DFT results

Compound	Space group	Case	Theory	Remark	Result
YAg2In	Fm-3m	(110) facet, film thickness 9.7 Å	MS-PBEl	-	work function 3.75 eV
SrO3	Aea2	-	DFT-PBEsol	-	CBM effective mass 1.25 m_e
Ti4IrCo	P4/mmm	-	GAM	doubtful: it includes the strain energy of another functional's geometry	enthalpy of formation -0.38 eV per atom
CdGa5Al5O16	Cm	neutral O vacancy (site 8 of 12), 27-atom cell, from the pure elements	MACE-MPA-0 (machine-learned potential)	-	E_f 5.32 eV
Ba3VO6	Cmc21	Cs replacing Ba (Cs_Ba) (7-fold site), dopant: Cs, 16.7%	hybrid DFT (HSE06)	-	calculated electronic gap between occupied and empty levels 2.315 eV; largest on-site spin moment 0.754 μB
Re2SSeTe2	-	Po replacing S (Po_S) in a sheet, 1 in every 6 substituted	PET-MAD-S 1.6 (machine-learned potential)	-	substitution energy E_sub 1.52 eV
Cu2Ge3O8	C2/m	(110) facet, film thickness 9.7 Å	PBEsol+U	not the ground state	net magnetization 0.15 Bohr magnetons per atom
RuCo4Ni	Amm2	(010) facet, film thickness 7.5 Å	DFT-PBEsol	-	work function 4.59 eV
NbGa	I41/amd	(001) facet, film thickness 9.8 Å	r2SCAN+D3(BJ)-ATM	-	surface energy σ 2.39 J m⁻²
silver	Fm-3m	-	DFT (r2SCAN)	-	mean density of states in a window of roughly ±0.4 eV centred on EF 0.257 states/eV per atom
K2Na2HgAs2	R-3m	(11-20) facet, film thickness 13.3 Å	PET-OMAD-S (machine-learned potential)	-	surface energy σ 0.27 J m⁻²
Cu2CdGeSe3Te	Cm	P substituting for Te, 1 in 4	DFT (LDA)	doubtful: it includes the strain energy of another functional's geometry	substitution energy E_sub 0.37 eV